First-principles data

Formula & Theory & Stark dipole (z component) [D] \\
\hline
NV defect in the −1 charge state in zinc-blende SiC with a cap of three germanium atoms at a strain of (−2%, −2%, +1.5%) & ΔSCF r2SCAN with Berry-phase dipoles & 0.978 \\
NV⁻ in diamond with cap Ge at (+2, +2, +2)% strain & ΔSCF r2SCAN with Berry-phase dipoles & 1.77 \\
OV⁰ (3C-SiC host, strain in %: +0.8, −1.2, 0) & ΔSCF r2SCAN with Berry-phase dipoles & -0.493 \\